First-principles data

Calculations on an unsupported 6-cation-layer Hf0.5Zr0.5O2 (001) slab cleaved from the monoclinic P21/c phase (27 Å² in-plane cell with alternate Hf and Zr layers, 1 O removed and 1 NH substituted at each of the two surfaces) with HSE06 on r²SCAN+rVV10 geometries (remark: this method missed its lab check; sensitive to the arrangement of H; the k-mesh can miss a band edge) yield an E_vac − E_VBM(bulk) on the side with the higher vacuum level of 7.45 eV and an E_vac − E_VBM(bulk) on the side with the lower vacuum level of 7.32 eV. With r²SCAN+rVV10, we obtain for an unsupported 6-cation-layer HfO2 (100) slab cleaved from the monoclinic P21/c phase (HF coverage of 2 per 27 Å² on each side) (remark: the same calculation in HSE06 missed its lab check; sensitive to the arrangement of H; the k-mesh can miss a band edge) an average bulk-referenced IP of the two surfaces of 7.96 eV.